- Ti2O3(SO4) (Fdd2): r²SCAN magnetization M 0.00 μ_B/atom
- Ni2CoAlS4 (Cm): r²SCAN density ρ 3.88 g cm⁻³, energy of cohesion 4.36 eV/atom